Calculated properties

compound; space group; system; method; calculated widest gap near the Fermi level [eV]; calculated gap between filled and empty levels [eV]
ZrP2O6F2; P-3; -; r2SCAN+D3(BJ); 4.807; 4.807
BaPbSn2O6; Pmm2; neutral interstitial Ba (Ba_i), simulation box of 40 atoms; PBEsol; 0.617; 0.000
InAl4P3Sb2; Cm; Sn on the Sb site (Sn_Sb) (site 2 of 2), substitution level 1/6; HSE06; 0.794; 0.000
magnesium carbodiimide; R-3m; -; SCAN0; 5.971; 5.971